Calculated properties

| Crystal | Case | Theory | Remark | Result |
|---|---|---|---|---|
| thermal ALD of CuAl2 on Al-terminated θ-CuAl2(001) from Cu(hfac)(cod), then AlI3, then H2 | doses: 10 Pa for 2 s then 100 Pa for 10 s then 100 Pa for 10 s, with 5 s purges, cod: 1,5-cyclooctadiene, hfac: hexafluoroacetylacetonate | a mean-field microkinetic model on r²SCAN+rVV10//rev-vdW-DF2 (worse than guessing on published processes) | this model missed its lab check; the precursor already loosens a ligand as it lands; the model has no sink for the precursor's carbon, so any that stays limits growth; saturation is unsure, as dense layers rebuild the surface; no growth of CuAl2, with solid Al2O3 favoured; that may be false, as this functional puts deposition too far uphill | net growth per cycle of aluminum at a deposition temperature of 100 °C 0.00 atoms/nm²; net growth per cycle of copper at a deposition temperature of 100 °C 0.00 atoms/nm²; net growth per cycle of aluminum at a deposition temperature of 300 °C 0.00 atoms/nm²; net growth per cycle of copper at a deposition temperature of 300 °C 0.00 atoms/nm²; net growth per cycle of aluminum at a deposition temperature of 400 °C 0.00 atoms/nm²; net growth per cycle of copper at a deposition temperature of 400 °C 0.00 atoms/nm² |
| thermal ALD of ZrAl3 on Al-terminated D023-ZrAl3(110) from ZrI4, then AlH3(N(CH3)3) | doses: 10 Pa for 2 s then 100 Pa for 10 s, with 5 s purges | a mean-field microkinetic model on optB88-vdW//rev-vdW-DF2 (worse than guessing on published processes) | this model missed its lab check; some by-products' volatility is assumed; the cycles deposit an excess of the co-reactant's metal, off the film's composition; the co-reactant alone keeps depositing its own metal | net growth per cycle of aluminum at a deposition temperature of 100 °C 400 atoms/nm²; net growth per cycle of zirconium at a deposition temperature of 100 °C 0.32 atoms/nm²; net growth per cycle of aluminum at a deposition temperature of 200 °C 100000 atoms/nm²; net growth per cycle of zirconium at a deposition temperature of 200 °C 2.5 atoms/nm² |
| Ni2Al3 thermal ALD (substrate: Al-terminated Ni2Al3(10-11), first pulse: Ni(iPr-amd)2, second pulse: Al(C2H5)3) | doses: 10 Pa for 2 s then 100 Pa for 10 s, with 5 s purges, iPr-amd: N,N'-diisopropylacetamidinate | a mean-field microkinetic model on r²SCAN+rVV10//rev-vdW-DF2 (worse than guessing on published processes) | this model missed its lab check; the precursor already loosens a ligand as it lands; the model has no sink for the precursor's carbon, so any that stays limits growth; saturation is unsure, as dense layers rebuild the surface; growth, off the film's composition, with solid AlN favoured; the co-reactant alone keeps depositing its own metal | net growth per cycle of aluminum at a deposition temperature of 400 °C 17 atoms/nm²; net growth per cycle of nickel at a deposition temperature of 400 °C 0.19 atoms/nm² |
| thermal ALD of NiAl on Al-terminated NiAl(100) from Ni(CH2CHCH2)Cp, then Al(N(CH3)2)3, then H2 | doses: 10 Pa for 2 s then 100 Pa for 10 s then 100 Pa for 10 s, with 5 s purges | a mean-field microkinetic model on r²SCAN+rVV10//rev-vdW-DF2 (worse than guessing on published processes) | this model missed its lab check; growth from the precursor alone may be false; the precursor already loosens a ligand as it lands; the model has no sink for the precursor's carbon, so any that stays limits growth; no growth of NiAl, with solid C favoured; that may be false, as this functional puts deposition too far uphill | net growth per cycle of aluminum at a deposition temperature of 100 °C 0.00 atoms/nm²; net growth per cycle of nickel at a deposition temperature of 100 °C 0.00 atoms/nm²; net growth per cycle of aluminum at a deposition temperature of 200 °C 0.00 atoms/nm²; net growth per cycle of nickel at a deposition temperature of 200 °C 0.00 atoms/nm² |
| thermal ALD of Al3Ti on Al-terminated Al3Ti(110) from Ti(CH3CH(CH3)O)4, then Al(CH3CH(CH2)CH3)3 | doses: 10 Pa for 2 s then 100 Pa for 10 s, with 5 s purges | a mean-field microkinetic model on rev-vdW-DF2 (worse than guessing on published processes) | this model missed its lab check; the model has no sink for the precursor's carbon, so any that stays limits growth; saturation is unsure, as dense layers rebuild the surface; the cycles deposit an excess of the co-reactant's metal, with solid C favoured; the co-reactant alone keeps depositing its own metal; not yet steady | net growth per cycle of aluminum at a deposition temperature of 300 °C 11 atoms/nm² |
| thermal ALD of IrAl on Al/Ir-terminated IrAl(110) from Ir(acac)(CO)2, then Al(CH3)3 | doses: 10 Pa for 2 s then 100 Pa for 10 s, with 5 s purges, acac: acetylacetonate | a mean-field microkinetic model on r²SCAN+rVV10//rev-vdW-DF2 (worse than guessing on published processes) | this model missed its lab check; growth from the precursor alone may be false; the model has no sink for the precursor's carbon, so any that stays limits growth; no growth of IrAl, with solid C favoured; that may be false, as this functional puts deposition too far uphill | net growth per cycle of aluminum at a deposition temperature of 300 °C 0.010 atoms/nm²; net growth per cycle of iridium at a deposition temperature of 300 °C 0.0064 atoms/nm² |